Simulation summary

crystal  space group  method  average net Bader charge per Ba atom [e]  average net Bader charge per N atom [e]  average net Bader charge per F atom [e]
tetragonal Ba2NF  #141  r2SCAN  1.38  -1.87  -0.89